(110)-oriented orthorhombic intermetallic Nb₃MoRu surface (Cmcm), 8.7 Å film | optPBE-vdW (remark: doubtful: it includes the strain energy of another functional's geometry) | surface energy: 2.7 J/m2